DFT results

Crystal & Symmetry & Case & Functional & Remark & Result \\
\hline
ZrTiInN & P-3m1 & temperature: 300 & Boltzmann equation in PET-OMat, on a structure that the potential relaxed and DFT didn't & without scattering by electrons or spins; metallic, and in good metals electrons carry most of the heat; the lattice part leaves out scattering by electrons, so may be too high & mean lattice thermal conductivity at 300 K by the Boltzmann equation in a learned potential 11.50 W/(m K); lattice thermal conductivity in its best direction at 300 K by the Boltzmann equation in a learned potential 14.81 W/(m K); lattice thermal conductivity in its worst direction at 300 K by the Boltzmann equation in a learned potential 4.87 W/(m K); ratio of the best direction's lattice thermal conductivity to the worst's at 300 K by the Boltzmann equation in a learned potential 3.04; mean lattice thermal conductivity with one isotope of each element at 300 K by the Boltzmann equation in a learned potential 12.22 W/(m K); lattice thermal conductivity along a at 300 K by the Boltzmann equation in a learned potential 14.81 W/(m K) \\
Cu$_2$BeGeTe$_4$ & I$\bar{4}$, tetragonal & temperature: 300 & Boltzmann equation in PET-MAD, on a structure that the potential relaxed and DFT didn't & - & mean lattice thermal conductivity at 300 K by the Boltzmann equation in a learned potential 13.02 W/(m K); lattice thermal conductivity in its best direction at 300 K by the Boltzmann equation in a learned potential 13.22 W/(m K); lattice thermal conductivity in its worst direction at 300 K by the Boltzmann equation in a learned potential 12.64 W/(m K); ratio of the best direction's lattice thermal conductivity to the worst's at 300 K by the Boltzmann equation in a learned potential 1.05; mean lattice thermal conductivity with one isotope of each element at 300 K by the Boltzmann equation in a learned potential 13.44 W/(m K); mean width of the phonons, as a share of their frequency, at 300 K by the Boltzmann equation in a learned potential 1.23 % \\